Simulation summary

[r2SCAN meta-GGA] Hf2ZrCu6 (P6/mmm): permittivity at 633 nm (ε1) = -14, permittivity at 633 nm (ε2) = 26
[r2SCAN meta-GGA] B4 Ru4 Th1 (I41/acd): electrons per atom (filled shells, Th 6d) = 2.5, band centre from the Fermi level (filled shells, Th 6d) = -3.32 eV, electrons per atom (filled shells, Th 5f) = 0.7, band centre from the Fermi level (filled shells, Th 5f) = -2.05 eV, electrons per atom (filled shells, Ru 4d) = 7.1, band centre from the Fermi level (filled shells, Ru 4d) = -2.85 eV
[r2SCAN meta-GGA] Mg4IrZn (I4/mcm): reflectance (450 nm) = 54 %, reflectance (550 nm) = 63 %, reflectance (633 nm) = 71 %, reflectance (650 nm) = 71 %
[r2SCAN+rVV10] Cd3 Cl16 Ge5 (Cm): formation energy = -1.08 eV/atom
[r2SCAN meta-GGA] Pd6 Ti1 Zr1 (P4/mmm): computed band gap = 0.00 eV
[r2SCAN+rVV10] C15H20O3 (P21): volume = 8.5 Å³/atom
[r2SCAN meta-GGA] Mn2Co4GaSn (R-3m): nearest neighbours (Mn–Co) = 2.42 Å, nearest neighbours (Co–Ga) = 2.46 Å, nearest neighbours (Co–Sn) = 2.54 Å
[r2SCAN+U] cobalt pyroarsenate (Cm): magnetic moment = 0.00 μB/atom
[r2SCAN meta-GGA] Ba2SrPd4Sn3 (P-4m2): volume = 25.9 Å³/atom
[r2SCAN meta-GGA] lanthanum ytterbium oxide (Pnma): hole mass (along b) = 1.5 m_e, hole mass (along a) = 2.7 m_e, hole mass (along c) = 3.9 m_e
[r2SCAN+U] Mo2 O8 P1 (P212121): volume = 13.7 Å³/atom
[r2SCAN+rVV10] Br6 Cs1 In2 Y1 (R3): electrons per atom (filled shells, Br 4p) = 5.4, band centre from the valence band top (filled shells, Br 4p) = -2.25 eV
[r2SCAN meta-GGA] ZnAl4 (I4/m): colour CIELAB (L*) = 95, colour CIELAB (a*) = -1, colour CIELAB (b*) = -1, colour CIELAB (C*) = 2
[r2SCAN+rVV10] Al1 Ba2 Pa1 S6 (Fm-3m): electron density of states mass = 22 m_e, effective density of conduction states at 300 K = 2.6e+21 per cm³, distance to the next conduction band = 0.07 eV, hole mass = 0.75 m_e, hole density of states mass = 2.5 m_e, effective density of valence states at 300 K = 9.7e+19 per cm³
[r2SCAN+U+rVV10] Br6 Cl2 Mn3 Na2 (R-3m): distance to the next valence band of its spin = 0.04 eV
[r2SCAN meta-GGA] Sr2Zn3InGe4 (P-4m2): interband ε2 (3 eV) = 21, interband ε2 (5 eV) = 6.2
[r2SCAN meta-GGA] Co1 Li7 N4 (P42/nmc): distance to the next valence band = 0.43 eV
[r2SCAN meta-GGA] Y6WO12 (R-3): distance to the next valence band = 0.00 eV
[r2SCAN meta-GGA] Fe1 Ru4 V5 (P4/mmm): field gradient Vzz (Fe) = 0.55 ×10²¹ V/m², field gradient's asymmetry (Fe) = 0.00
[r2SCAN meta-GGA] Co6 Hf1 Mn6 (Immm): states at the Fermi level = 0.63 per eV per atom
[r2SCAN meta-GGA] Rh6 Si4 Sr1 (P-6m2): plasma frequency = 3.23 eV, rms Fermi velocity = 4.37 ×10⁵ m/s, resistivity times mean free path = 22.0 ×10⁻¹⁶ Ω m², lowest plasma frequency = 3.15 eV, highest plasma frequency = 3.38 eV, resistivity times mean free path along best axis = 20.8 ×10⁻¹⁶ Ω m²
[r2SCAN+rVV10] SnSiS3 (P21/c): formation energy = -0.67 eV/atom
[r2SCAN meta-GGA] Nb1 Ru4 Zr5 (P4/mmm): states at the Fermi level = 0.45 per eV per atom
[r2SCAN meta-GGA] C1 Co6 Zr2 (Fm-3m): states at the Fermi level = 0.29 per eV per atom
[r2SCAN meta-GGA] Ni1 Sr1 Zn3 (Cmcm): field gradient Vzz (Sr) = -5.37 ×10²¹ V/m², field gradient's asymmetry (Sr) = 0.27, quadrupole coupling size (Sr) = 39.6 MHz, highest NQR line (Sr) = 6.56 MHz, field gradient Vzz (Ni) = -4.40 ×10²¹ V/m², field gradient's asymmetry (Ni) = 0.16
[r2SCAN meta-GGA] Ti2NbGe2 (P4/mbm): states at the Fermi level = 0.47 per eV per atom
[r2SCAN meta-GGA] Ag2 Ge4 Pd2 Sr3 (Immm): electrons per atom (filled shells, Pd 4d) = 9.3, band centre from the Fermi level (filled shells, Pd 4d) = -3.53 eV, electrons per atom (filled shells, Ag 4d) = 9.8, band centre from the Fermi level (filled shells, Ag 4d) = -5.36 eV, electrons per atom (filled shells, Ge 4s) = 1.6, band centre from the Fermi level (filled shells, Ge 4s) = -8.74 eV
[r2SCAN meta-GGA] Ir2 La1 Sb1 Sn1 (P4/nmm): electrons per atom (filled shells, Sn 5s) = 1.3, band centre from the Fermi level (filled shells, Sn 5s) = -8.13 eV, electrons per atom (filled shells, Sn 5p) = 2.6, band centre from the Fermi level (filled shells, Sn 5p) = -3.60 eV, electrons per atom (filled shells, Sb 5s) = 1.5, band centre from the Fermi level (filled shells, Sb 5s) = -10.72 eV
[r2SCAN meta-GGA] barium bismuth niobate (Cmc21): electron density of states mass = 1.6 m_e, effective density of conduction states at 300 K = 5e+19 per cm³, distance to the next conduction band = 0.04 eV, hole mass = 3.8 m_e, hole density of states mass = 4.7 m_e, effective density of valence states at 300 K = 2.5e+20 per cm³
[r2SCAN meta-GGA] Al3 Cs1 F12 K2 (R-3m): field gradient Vzz (Cs) = -0.41 ×10²¹ V/m², field gradient's asymmetry (Cs) = 0.00, quadrupole coupling size (Cs) = 0.034 MHz, highest NQR line (Cs) = 0.007 MHz, field gradient Vzz (K) = -2.40 ×10²¹ V/m², field gradient's asymmetry (K) = 0.00
[r2SCAN meta-GGA] Ac1 F4 Rb1 (P4/mmm): electrons per atom (filled shells, Rb 4p) = 6.0, band centre from the valence band top (filled shells, Rb 4p) = -6.44 eV, electrons per atom (filled shells, Ac 6d) = 0.8, band centre from the valence band top (filled shells, Ac 6d) = -1.52 eV, electrons per atom (filled shells, Ac 5f) = 0.4, band centre from the valence band top (filled shells, Ac 5f) = -0.91 eV
[r2SCAN meta-GGA] F8 K1 Li2 Sn1 (P-1): hole mass (at 14° from a) = 12 m_e, hole mass (at 23° from b) = 50 m_e